PBEsol ΔSCF on r²SCAN geometries run on monoclinic hafnium(IV) oxide, H–C defect pair (H_i–C_O), charge +3, on the O site with 3 Hf at 2.04 to 2.14 Å, atom: O with 1 C at 1.46 Å and 3 Hf at 2.20 to 2.32 Å, 1.5 Å from the defect (remark: such values missed their lab check) finished: core-level O 1s binding-energy shift (relative to the same site in the perfect crystal) = 2.50 eV, core-level O 1s binding-energy shift (relative to the mean over O's sites in the perfect crystal) = 2.73 eV
r²SCAN+rVV10//rev-vdW-DF2 run on AlF* dissociation to Al* and F* on Al-terminated Al3Ti(110) (remark: this method puts whole depositions too far uphill) finished: reaction energy (each species adsorbed separately) = 0.36 eV
r2SCAN run on a-InGaZnO4 (cooling rate 3 K/ps), In atom (bonded to 6 O; to 5 O without the defect; 2.66 Å from the defect) at interstitial H (charge +1; as a hydroxyl; nearest metals Zn at 2.3 Å, In at 2.7 Å, In at 2.7 Å, In at 2.8 Å and Zn at 3.0 Å) (remark: not checked against measurements; a learned potential made the glass; without the cell's charged background, about 0.2 eV higher per unit of positive charge; with the core hole its sign may differ) finished: initial-state In 1s binding-energy shift (relative to its element's mean in the defect-free film) = 0.04 eV, initial-state In 1s binding-energy shift (relative to the same atom without the defect) = 0.00 eV
harmonic transition-state theory on RPBE//rev-vdW-DF2 run on the reaction Al(CH3)2(Cp)* → Al(CH3)(Cp)* + CH3* on Al/Ir-terminated IrAl(110) (remark: close to its periodic image, so may depend on the cell's size) finished: log10 of the forward rate constant in s⁻¹ (200 °C) = 9.3, log10 of the forward rate constant in s⁻¹ (300 °C) = 10.0, log10 of the forward rate constant in s⁻¹ (400 °C) = 10.4, log10 of the backward rate constant in s⁻¹ (300 °C, per site at unit coverages) = 5.1, log10 of the reaction probability per collision from the gas (300 °C) = -1.0
DD-PBE0 on HSE06 geometries run on diamond cubic elemental silicon [Fd-3m, no. 227], interstitial Ta, charge +2, spin 3/2, about Td symmetry, nucleus: Si with 4 Si at 2.34 to 2.36 Å, 4.83 Å from the atom with the most spin, mean of 4 alike (remark: sensitive to the k-mesh; rough, as it's sensitive to the k-mesh; the isotropic part lacks core polarization) finished: isotropic ²⁹Si hyperfine coupling a = -7.31 MHz, axial ²⁹Si hyperfine coupling b (A∥ = a + 2b) = -1.24 MHz
HSE06 on r²SCAN geometries run on cubic germanium [Fd-3m, no. 227], H on an interstitial site at the 90° Lomer dislocation, Burgers vector 1/2⟨110⟩, line along ⟨110⟩, glide plane (001), core structure: 5/7 ring, one defect per 16.1 Å of line (remark: the same calculation in r2SCAN missed its lab check in Si; an electronic state is unsure; the crystal between the cell's cores is strongly sheared) finished: binding energy to the dislocation (positive if they attract, Fermi level 12% of the way up the gap, charge 0 at the core and +1 in the bulk) = 0.55 eV
r²SCAN on r²SCAN+rVV10 geometries run on dehydrated amorphous SiO2 surface exposing strained silicon atoms and bearing 1.4 free OH groups per square nanometer, surface O atom (bonded to 2 Si, and to Mo of the adsorbate; 0.5 Å below the adsorbate-free surface's top heavy atom) beside intact adsorbed MoOCl4, at a coverage of 0.69/nm² (remark: one small patch, and a learned potential made the glass; the surface is metastable, as it has a lower form; at best metastable, as a reacted form is lower) finished: Bader charge of O (ground state) = -1.54 e, Bader charge of O (with the core hole, counting its charge) = -0.93 e
r²SCAN+rVV10 run on clean (110) surface of tungsten, reaction HfCp(NMe2)3 → C11H22HfN3* + H* (by C-H scission; HfCp(NMe2)3 = (cyclopentadienyl)tris(dimethylamido)hafnium) at a full inhibitor layer of HCOOH (bound by HCOOH → CHO2* + ½ H2; 7.4 per nm²), surface cell area 1.48 nm² (remark: the inhibitors move aside, over an unknown barrier) finished: Bader charge of the reacting W atom at the transition state = 0.18 e, Bader charge of the reacting C atom at the transition state = 0.57 e, Bader charge of the reacting H atom at the transition state = -0.22 e
PBE0-D3(BJ)//ωB97X-D3(BJ) run on the gas-phase dissociative ionization e⁻ + Re(OH)4 → Re(OH)3 + OH⁺ + 2 e⁻ (remark: not checked against measurements) finished: thermochemical threshold energy at 0 K = 16.24 eV
ωB97M-V//ωB97X-D3(BJ) run on gas-phase reaction Pt(CO)3⁻ → Pt(CO)2⁻ + CO (remark: not checked against measurements) finished: dissociation energy at 0 K = 1.21 eV
r²SCAN + transition-state theory with r²SCAN vibrations run on the Ru vacancy on hcp Ru(10-11), ideal cut, lowest-energy termination (remark: this method missed its lab check on pure metals' adatoms; may include the magnetism of the slab's underside; uses lower magnetic states in which it wasn't relaxed) finished: log10 of the defect's own diffusion coefficient in cm²/s at 300 °C (along [010]) = -11.2, log10 of the surface mass-transport diffusivity δD in cm³/s at 100 °C (along [010]) = -40.3, log10 of the surface mass-transport diffusivity δD in cm³/s at 300 °C (along [010]) = -29.5, log10 of the surface mass-transport diffusivity δD in cm³/s at 400 °C (along [010]) = -26.5
optB88-vdW//r²SCAN+rVV10 run on clean TiN(100), reaction [C4H7O]* + Ru(tmm)(CO)3 → [C4H7O]Ru(tmm)(CO)2* + CO (Ru(tmm)(CO)3 = tricarbonyl(trimethylenemethane)ruthenium) at a full inhibitor layer of butanal (bound by butanal → C4H7O* + ½ H2; 5.6 per nm²), less one molecule per cell,, surface cell area 1.78 nm² (remark: not checked against measurements; from a constrained structure, not a true saddle) finished: transition-state energy (relative to the separated reactants) = 1.61 eV, activation barrier (from the adsorbed state) = 2.26 eV
harmonic transition-state theory on rev-vdW-DF2 run on MoHCl4(ads) → MoCl4(ads) + H(ads) on the Mo(110) surface (remark: this method missed its lab check on barriers; the saddle is mainly another motion than the bond's breaking) finished: log10 of the forward rate constant in s⁻¹ (200 °C) = 8.1, log10 of the forward rate constant in s⁻¹ (300 °C) = 8.9, log10 of the forward rate constant in s⁻¹ (400 °C) = 9.4, log10 of the backward rate constant in s⁻¹ (300 °C, per site at unit coverages) = -0.8
DD-PBE0 on HSE06 geometries run on orthorhombic disilicon dinitride oxide [Cmc21, no. 36], H–Al defect pair (H_i–Al_Si), charge -1, spin 1/2, about C1 symmetry, nucleus: O with 2 Si at 1.62 Å, 2.39 Å from the atom with the most spin (remark: this charge is never the stable one) finished: isotropic ¹⁷O hyperfine coupling a = -21.0 MHz, axial ¹⁷O hyperfine coupling b (A∥ = a + 2b) = -4.72 MHz, quadrupole coupling eQVzz/h of ¹⁷O = -5.48 MHz, net spin on the atom (in its Voronoi cell) = 0.026 electrons
ωB97M-V//ωB97X-D3(BJ) run on gaseous SiH3SiH2SiH2 (remark: not checked against measurements) finished: adiabatic ionization energy = 6.75 eV
r²SCAN+rVV10//rev-vdW-DF2 run on Cu(CH3N(CH3)CH2C(CH3)O)(dmap) adsorbed on Al-terminated θ-CuAl2(001), dmap: 1-dimethylamino-2-propoxide (remark: the same calculation in rev-vdW-DF2 missed its lab check; a bond is so stretched that an adsorbate may be little more than its pieces; some starts fell apart, so it may be short-lived) finished: formation energy (against Cu(s), CH4(g), H2O(g), NH3(g) and H2(g)) = 7.00 eV